Calculated properties

Sr2Ag2MgO2Se2 in I4/mmm by SOGGA11 => volume 19.1 Å³/atom
SrLaRu2Pb2 in P4mm by PET-OMAD-S (machine-learned potential) (remark: without LO-TO splitting) => top optical phonon 172 cm-1
chalcopyrite ZnSiP2 in I-42d by DFT-LDA (remark: doubtful: it includes the strain energy of another functional's geometry) => energy of formation -0.32 eV/atom; vs measured: formation enthalpy -123.9 kJ/mol, or -0.321 eV/atom
WTe₂ in P6̄m2, (0001)-plane biaxial strain: -0.5% by r2SCAN+rVV10 => lattice constant a 3.531 Å, lattice constant c 29.07 Å, density 9.291 g/cm³, mean distance to the nearest neighbour 2.723 Å, shortest distance from W to its first shell of neighbours 2.723 Å, longest distance from W to its first shell of neighbours 2.724 Å; vs measured: unstrained WTe2 (Pmn21): density 9.4 g/cm³